[r2SCAN meta-GGA] AlB3Ga4Sb8 (Pmm2, no. 25): average volume per atom = 24.7 Å³ per atom
[r2SCAN meta-GGA] Fe2CoPd3Ni2 (R3m): average volume per atom = 12.8 Å³ per atom
[DFT (PBEsol)] Br6In2KSc (R3, no. 146): average volume per atom = 34.5 Å³ per atom
[SOGGA] AgHg4 (I4/m, no. 87): average volume per atom = 20.6 Å³ per atom